First-principles data

| Formula | Space group | Theory | V/N [Å^3/atom] |
|---|---|---|---|
| Rb2CuCl3 | Pnma, #62 | HSEsol | 28 |
| TlLu6Sc5O18 | Pc | HSE06 hybrid DFT | 12 |
| thionyl chloride | P-1, #2 | rev-vdW-DF2 | 24 |
| OsGaAl2 | P42/mnm, #136 | GGA-PBE | 18 |